DFT results

Formula & Symmetry & Theory & Remark & Result \\
\hline
Ta3Nb2Ag intermetallic & P4/mmm & SevenNet-l3i5 (machine-learned potential) & doubtful: it relaxed to a cell whose proportions differ from the given one's by over 8% & C44 43.72 GPa; Hill-averaged Poisson ratio 0.418; longitudinal sound velocity vl (polycrystalline) 4.228 km/s; vt (polycrystal) 1.583 km/s; Debye temperature (elastic) 202.9 K \\
Cu2CdCl4 & P-42m & PET-OMAD-S (machine-learned potential) & - & C44 10.94 GPa; Hill-averaged Poisson ratio 0.355; longitudinal sound velocity vl (polycrystalline) 2.922 km/s; vt (polycrystal) 1.385 km/s; Debye temperature (elastic) 163.8 K \\
CuAuAgIn intermetallic & I-4m2 & MACE-MPA-0 (machine-learned potential) & - & C44 27.98 GPa; Hill-averaged Poisson ratio 0.402 \\
BaMgSb & I4/mmm & PET-OMat-S (machine-learned potential) & - & C44 9.44 GPa; Hill-averaged Poisson ratio 0.275; longitudinal sound velocity vl (polycrystalline) 3.322 km/s; vt (polycrystal) 1.852 km/s; Debye temperature (elastic) 190.2 K \\
MgTiAu2 & P63/mmc & PET-MAD-S 1.6 (machine-learned potential) & - & C44 22.42 GPa; Hill-averaged Poisson ratio 0.333; longitudinal sound velocity vl (polycrystalline) 3.954 km/s; vt (polycrystal) 1.979 km/s; Debye temperature (elastic) 251.5 K \\
In4PAsSb2 & P-42m & PBEsol & - & C44 30.43 GPa; Hill-averaged Poisson ratio 0.297; empirically estimated Vickers hardness 3.573 GPa; longitudinal sound velocity vl (polycrystalline) 3.859 km/s; vt (polycrystal) 2.075 km/s; Debye temperature (elastic) 220.7 K \\
YCdNS & R-3m & rVV10 & - & C44 7.49 GPa \\
Ca3Cd2 & P-3m1 & PET-MAD-S 1.6 (machine-learned potential) & - & C44 17.83 GPa; Hill-averaged Poisson ratio 0.251; longitudinal sound velocity vl (polycrystalline) 3.751 km/s; vt (polycrystal) 2.162 km/s; Debye temperature (elastic) 223.5 K \\
InAlPSb & P3m1 & PET-OMat-S (machine-learned potential) & - & C44 22.19 GPa; Hill-averaged Poisson ratio 0.276; empirically estimated Vickers hardness 4.125 GPa; longitudinal sound velocity vl (polycrystalline) 4.516 km/s; vt (polycrystal) 2.511 km/s; Debye temperature (elastic) 273.5 K \\
cadmium mercury telluride Cd2Hg3Te5 & R3m & PET-MAD-S 1.6+D3(BJ) (machine-learned potential) & - & C44 6.99 GPa; Hill-averaged Poisson ratio 0.396; longitudinal sound velocity vl (polycrystalline) 2.754 km/s; vt (polycrystal) 1.145 km/s; Debye temperature (elastic) 118.2 K \\
scandium yttrium gallium nitride Sc3Y2GaN6 & P3m1 & PET-MAD-S 1.6 (machine-learned potential) & - & C44 115.6 GPa; Hill-averaged Poisson ratio 0.312; longitudinal sound velocity vl (polycrystalline) 7.008 km/s; vt (polycrystal) 3.667 km/s; Debye temperature (elastic) 501.8 K \\
K2Mg2PAs & P4mm & PET-MAD-S 1.6 (machine-learned potential) & - & C44 16.45 GPa; Hill-averaged Poisson ratio 0.211; longitudinal sound velocity vl (polycrystalline) 4.907 km/s; vt (polycrystal) 2.969 km/s; Debye temperature (elastic) 330.4 K \\